DFT results

We ran DD-PBE0 on HSE06 geometries on As_Si–Pt_Si in diamond cubic Si (space group #227) (charge -1, spin 1, about C3v symmetry, nucleus: Si with 1 Pt at 2.31 Å and 3 Si at 2.33 to 2.36 Å, 2.31 Å from the atom with the most spin, mean of 3 alike) (remark: the ground state is unsure; sensitive to the k-mesh; rough, as it's sensitive to the k-mesh; the isotropic part lacks core polarization) and found that its isotropic hyperfine interaction with the ²⁹Si nucleus is -48.3 MHz and its silicon-29 dipolar hyperfine coupling constant (A∥ − A_iso)/2 is -9.15 MHz.